Simulation summary

the reaction TiI4(g) + 6 SiH3Cl(g) → TiSi2(s) + SiI4(g) + 3 SiH2Cl2(g) + 6 H2(g); ωB97M(2) with measured sublimation enthalpies and rev-vdW-DF2's formation energy of the solid (remark: the same calculation in ωB97M-V missed its lab check); reaction enthalpy at 298 K: -0.72 eV
the reaction Rh(MeCp)(chd)(g) + 11/2 O3(g) → Rh(s) + C6H6(g) + 6 CO2(g) + 9/2 H2O(g), chd: 1,3-cyclohexadiene; ωB97M(2) with measured sublimation enthalpies (remark: the same calculation in ωB97M-V missed its lab check); reaction enthalpy at 298 K: -46.24 eV
net reaction W(C6H6)2(gas) + 9 CH3OH(gas) → W(solid) + 9 CO(gas) + 12 CH4(gas); CCSD(T) with measured sublimation enthalpies; reaction enthalpy at 298 K: -4.97 eV